Crystal; Symmetry; Method; Average distance from the Os site to its 6 nearest neighbors [angstrom]
Os3Ba2O8; C2/m, no. 12; r2SCAN; 2.024